DFT results

When tetragonal PdAs₂ (palladium diarsenide) in I4/mmm ((001) in-plane biaxial strain of +1.2%) is calculated with PBE+D3(BJ), the computed E_gap is 0.00 eV.

When NiPt in R-3m is calculated with DFT (PBE), the computed E_gap is 0.00 eV. As measured, Pt0.5Ni0.5 (alloy, disordered fcc, Fm-3m) has a band gap of 0 eV (a metal, no gap).

We ran RPBE+U on 24R-ZnS in R3m and found that its computed E_gap is 2.69 eV. When ZnS (phase not stated) is measured, the band gap is 3.68 eV (300 K, direct).

We ran GLLB-SC on cubic BSb (boron antimonide) in F-43m and found that its computed E_gap is 1.12 eV.

When BaSrZr2O6 in P4/mmm (+3.6% biaxial strain in the (001) plane) is calculated with DFT (PBEsol), the computed E_gap is 2.95 eV.

We ran hybrid DFT (HSE06) on K4HgCS in R3m (-1% biaxial strain in the (0001) plane) and found that its computed E_gap is 0.86 eV.

We ran r2SCAN+rVV10 on Mg10AlAs in Amm2 and found that its computed E_gap is 0.00 eV.

We ran AM05 on hexagonal Co₆NbW in P-6m2 and found that its computed E_gap is 0.00 eV.

When Hf2Br3Cl3 in Cm (+2% biaxial strain in the (001) plane) is calculated with optB88-vdW, the computed E_gap is 0.00 eV.

We ran PBE+D3(BJ) on In2PAs in Pmn21 and found that its computed E_gap is 0.00 eV.

When tetragonal AlInSb₂ in P-4m2 is calculated with GW (G0W0@PBE), the computed E_gap is 0.78 eV.

We ran HSEsol on rhombohedral CoLi₂Mn₃O₈ in R3m ((0001) in-plane biaxial strain of +1%) and found that its computed E_gap is 1.86 eV.